Simulation summary

Task: estimate the Meep, on r2SCAN+rVV10 result for SmIrSb (space group Pnma).
Answer: contrast of the mask's dense lines 96.8 % and mask's difference in best focus between two pitches 5.7 nm

Task: estimate the Meep, on r2SCAN result for Fe4Al (space group I4/m).
Answer: contrast of the mask's dense lines 98.5 % and mask's difference in best focus between two pitches 6.0 nm

Task: estimate the Meep, on r2SCAN result for Mn3Fe (space group Pmmm).
Answer: contrast of the mask's dense lines 94.0 % and mask's difference in best focus between two pitches 10.0 nm

Q: What does Meep, on r2SCAN give for η-Ti3Cu3O?
A: The contrast of the mask's dense lines is 93.0 % and the mask's difference in best focus between two pitches is 13.0 nm.

Task: estimate the Meep, on r2SCAN result for Ca2Rh3Sb (space group R-3m).
Answer: contrast of the mask's dense lines 95.7 % and mask's difference in best focus between two pitches 8.6 nm

Q: What does Meep, on r2SCAN give for MnIr2 (space group Immm)?
A: The contrast of the mask's dense lines is 92.8 % and the mask's difference in best focus between two pitches is 12.6 nm.

Q: What does Meep, on r2SCAN give for SrPdCuAl5 (space group P4mm)?
A: The contrast of the mask's dense lines is 93.9 % and the mask's difference in best focus between two pitches is 15.4 nm.

Task: estimate the Meep, on r2SCAN result for LaScPd (space group P4/nmm).
Answer: contrast of the mask's dense lines 92.6 % and mask's difference in best focus between two pitches 14.5 nm

Task: estimate the Meep, on r2SCAN result for ScHfRu2 (space group Fm-3m).
Answer: contrast of the mask's dense lines 90.6 % and mask's difference in best focus between two pitches 9.9 nm

Task: estimate the Meep, on r2SCAN+rVV10 result for ThSb (space group Fm-3m).
Answer: contrast of the mask's dense lines 90.2 % and mask's difference in best focus between two pitches 12.2 nm

Task: estimate the Meep, on r2SCAN result for Tm3MgRh4 (space group R-3m).
Answer: contrast of the mask's dense lines 94.8 % and mask's difference in best focus between two pitches 7.2 nm

Task: estimate the Meep, on r2SCAN result for Ba2NiRuO6 (space group P63/mmc).
Answer: contrast of the mask's dense lines 99.8 % and mask's difference in best focus between two pitches 10.9 nm